Simulation summary

Ba₃CaTiWO₉ (space group P6₃mc) by DFT-r2SCAN -> max. electronic part of the linear EO coefficient r 0.38 pm/V
Zn₂Ti₃O₈ (zinc titanium oxide) (space group P6₃mc) by DFT-r2SCAN -> max. electronic part of the linear EO coefficient r 1.04 pm/V
InGaSnF₆ (indium gallium tin fluoride) (space group P3m1) by r2SCAN and r2SCAN+rVV10 -> max. electronic part of the linear EO coefficient r 0.67 pm/V
SrSnTa₂O₇ (strontium tin tantalum oxide) (space group I4̄m2) by DFT-r2SCAN -> max. electronic part of the linear EO coefficient r 0.50 pm/V